DFT results

HSE06-D3(BJ) on r2SCAN+rVV10 geometries predicts that a 5-layer stack of MoS2 in AbA CaC AbA BaB AbA stacking (sites lettered from the bottom, anions in capitals) (remark: not checked against measurements) has an electrostatic potential jump from the vacuum below to the vacuum above of -1.1 mV and an out-of-plane 2D polarisation (positive upwards) of -0.010 pC/m.